Computed values

compound	system	method	remark	solute binding energy at the most stable site relative to a substitutional site in bulk Ru, negative if bound [eV]
Ga at the (11-21)[1-100] symmetric tilt grain boundary in hcp Ru	one solute atom per 0.84 nm²	PBEsol	the same calculation in r2SCAN missed its lab check	-0.65